Computed values

| Compound | Symmetry | Case | Functional | Result |
|---|---|---|---|---|
| Al2CTe | I-42d | interstitial Co | r²SCAN, against HSE06's band edges | defect's donor level, below the conduction-band bottom 0.08 eV; defect's deepest level, from the nearer band edge 0.42 eV |
| Mg2GeS4 | Pnma | - | a fit to the RPA's screening (on r²SCAN's bands) | inverse range of the screening 1.25 Å⁻¹ |
| CuIn3As2Se2 | Cmm2 | - | r²SCAN+rVV10 | density 5.65 g/cm³; energy above competing phases 19 meV/atom; cohesive energy 3.38 eV/atom; states at Fermi level 0.00 per eV per atom |
| CsZnP | P63/mmc, hexagonal | - | r²SCAN | density 4.48 g/cm³; energy above competing phases -69 meV/atom; cohesive energy 2.38 eV/atom |